First-principles data

With rev-vdW-DF2, we obtain for the reaction Rh(acac)(cod)* → Rh(cod)* + acac* on Rh(211) precovered with 4.5 Si per nm² (1.78 nm² cell, acac: acetylacetonate, cod: 1,5-cyclooctadiene) (remark: this method missed its lab check on clean surfaces' barriers; only an estimate, as no saddle converged) a reaction barrier measured from the adsorbed reactant of 0.33 eV and an ETS relative to the gas-phase reactant of -2.86 eV.